crystal, symmetry, system, functional, remark, result
the gas-phase dissociation Sr(O2CH)2⁺ (rearranged) → Sr(O2CH) + O2CH⁺ (rearranged), -, -, ωB97M-V//ωB97X-D3(BJ), not checked against measurements, E_diss at 0 K 3.59 eV
H2 on θ-TaN(0001) with a full NH layer in place of the next N layer, -, "coverage 1.12 per nm², intact", r²SCAN+rVV10, an idealized termination, adsorbate net charge from Bader analysis 0.00 e; adsorbate-induced work function change 0.01 eV
α-Al2O3, R-3c, "Hf on Al's site, in its lowest form at each charge", DD-r²SCAN, not checked against measurements, "lowest principal elastic dipole moment at charge +1 and EF = Ev (positive sign: defect expands the lattice) 16.2 eV; intermediate principal value of the elastic dipole tensor (positive = expansive) for charge state +1, Fermi level at the VBM 16.2 eV; highest principal component of the elastic dipole tensor, P_max (charge state +1, Fermi level at the valence band maximum, positive for expansion of the host) 20.3 eV"
CH3CHCH adsorbate on (021)-oriented C49 TiSi2 terminated by its Si plane (lattice constants a < c < b), -, -, r²SCAN+rVV10//rev-vdW-DF2, the same calculation in rev-vdW-DF2 missed its lab check, formation energy referenced to gas-phase CH4 and H2 2.17 eV
gas-phase EI fragmentation Ni(PH3) + e⁻ → [PH3]⁺ + Ni + 2e⁻, -, -, PBE0-D3(BJ)//ωB97X-D3(BJ), not checked against measurements; the double hybrid and the other functionals disagree, thermodynamic energy threshold E_thr at 0 K 10.43 eV
InGaZnO4 with an amorphous structure, -, "In atom (bonded to 6 O; 3.79 Å from the defect) at an O vacancy holding one H (charge +1; as H on metal; the missing O was bonded to 3 In and 1 Ga; nearest metals Ga at 1.9 Å, In at 2.2 Å, In at 2.4 Å, In at 2.6 Å and Ga at 3.6 Å)", LAK on r²SCAN geometries, "such values missed their lab check, which had only other elements; a learned potential made the glass", nuclear quadrupole interaction constant C_Q(¹¹⁵In) 164 MHz
a-Si3N4 slab terminated by NH2 (4.3 nm⁻²) and NH (4.3 nm⁻²), -, "reaction [C5H7O2]* + MoO2Br2 → Br* + [C5H7O2]MoO2Br at a full inhibitor layer of acetylacetone (enol) (bound by Hacac + NH2* → C5H7O2* + NH3; 3.4 per nm²), less one molecule per cell,, 1.16 nm² cell", r²SCAN+rVV10, one patch of a glass that a learned potential made; the slab has a lower form, r‡(Mo–O) for the reacting atoms 2.22 Å; r‡(Br–Si) for the reacting atoms 2.75 Å; r‡(Mo–Br) for the reacting atoms 2.63 Å; r‡(O–Si) for the reacting atoms 2.10 Å
aqueous-phase Si–Cl bond breaking by F⁻ attack on a Si(SiH3)3–Cl cluster representing silicon after halogen etching, -, "2 further explicit waters, etchant at 1 mol/L, associative path", LC-ωPBE-D3(BJ)/SMD//B3LYP-D4, "this method missed its lab check; the change with temperature is unreliable; rough, as its top isn't a saddle", per-bond log10 TST rate (rate in s⁻¹) for 1 M etchant at T = 80 °C 6.7
AbbA BaC structure of the antiparallel (AP) bilayer with SnS2 above GaSe, -, "sites lettered from the bottom, anions in capitals, strained to a common lattice", rev-vdW-DF2, not checked against measurements, E_VBM − E_vac (top side) -6.112 eV; conduction band edge Ec relative to the vacuum level on the upper side -5.569 eV
elementary step CH3CH* → CH3* + CH* on IrAl(110) with mixed Al/Ir termination, -, -, optB88-vdW//rev-vdW-DF2, the same calculation in rev-vdW-DF2 missed its lab check, energy barrier for the surface reaction from the adsorbed initial state 1.26 eV
"m-HfO2 (-111) slab in vacuum (P21/c, 3 cation layers)", -, "in-plane lattice relaxed, with areas as cut, bare", HSE06 on r²SCAN+rVV10 geometries, this method missed its lab check; the k-mesh can miss a band edge, ionisation potential from the bulk valence band maximum averaged over the two faces 7.97 eV
bare AlN(10-10), -, "C atom (in C2H6Al; bonded to 3 H and Al, and to Al of the surface) of reacted AlMe3 (split into C2H6Al (on Al and N) and CH3 (on Al)), coverage 1.08 per nm²", r²SCAN+rVV10, other products may be lower, min. C-H bond distance 1.09 Å; longest C–H bond length 1.11 Å; internuclear distance of the carbon-aluminum bond 2.18 Å; C–Al bond length to the surface 2.11 Å; height relative to the topmost heavy atom of the surface before adsorption 2.1 Å
short-circuited Re(0001)/wurtzite Al0.67Sc0.33N(0001)/Re(0001) capacitor, -, "8 cation planes thick, ordered alloy with zigzag chains of the rarer cation, hcp Re strained to fit the film, abrupt single-domain model, planes counted from the interface that the polarization points away from", r²SCAN+rVV10, not checked against measurements, out-of-plane component of the cation–anion relative polar displacement for cation layer 1 0.53 Å; out-of-plane component of the cation–anion relative polar displacement for cation layer 2 0.50 Å; out-of-plane component of the cation–anion relative polar displacement for cation layer 3 0.51 Å; out-of-plane component of the cation–anion relative polar displacement for cation layer 4 0.51 Å; out-of-plane component of the cation–anion relative polar displacement for cation layer 5 0.51 Å; out-of-plane component of the cation–anion relative polar displacement for cation layer 6 0.51 Å
surface step CHC* + O* → C2* + OH* on the (321) face of molybdenum, -, -, rev-vdW-DF2, -, "length of the breaking C-H bond in the transition state 1.41 Å; dTS(H-O), forming bond 1.29 Å; absolute value of the transition-state imaginary frequency, frozen slab 1525 cm⁻¹; net charge on the adsorbate at the saddle point (Bader partitioning) -2.26 e; zero-point vibrational energy correction to the forward reaction barrier -0.10 eV"
"fcc Rh(111) with 4.0 × 10¹⁴ Cl atoms/cm², randomly deposited and annealed", -, "mean of 2 samples, 100 Å² surface cell", PBEsol + Boltzmann transport, the same calculation in r2SCAN missed its lab check, "complement of the specularity parameter, 1 - p (0 for specular scattering) 0.897; resistivity increase due to surface scattering times film thickness, per surface, for thick films 4.68 μΩ cm nm"
TiN, Fm-3m, "Cl bound to the N vacancy, Cl next to 6 Ti and 12 N", r²SCAN+rVV10 on rescaled r²SCAN geometries, "not checked against measurements; the small cell strains the interstitial, raising its energy", "Eb of interstitial Cl to the vacancy (no ZPE, Eb > 0 for attraction) 7.15 eV; Eb(Cl–vacancy) for interstitial Cl (positive = bound, incl. r²SCAN ZPE) 7.15 eV"